Calculated properties

PBEsol+DMFT run on hexagonal Ti₂SbP in #194 finished: largest long-lived d-shell local moment in the paramagnetic state = 0.087 Bohr magnetons, instantaneous d-shell moment (maximum over sites) = 1.629 Bohr magnetons, effective mass enhancement = 1.169
PBEsol+DMFT run on La2CoGa in R3m finished: largest long-lived d-shell local moment in the paramagnetic state = 0.262 Bohr magnetons, instantaneous d-shell moment (maximum over sites) = 1.507 Bohr magnetons, effective mass enhancement = 1.196
PBEsol+DMFT run on monoclinic Au₄Mn in #12 (remark: not the ground state) finished: largest long-lived d-shell local moment in the paramagnetic state = 3.887 Bohr magnetons, instantaneous d-shell moment (maximum over sites) = 3.974 Bohr magnetons
PBEsol+DMFT run on tetragonal Ag₂PdY₃ in #123 finished: largest long-lived d-shell local moment in the paramagnetic state = 0.015 Bohr magnetons, instantaneous d-shell moment (maximum over sites) = 0.744 Bohr magnetons, effective mass enhancement = 1.002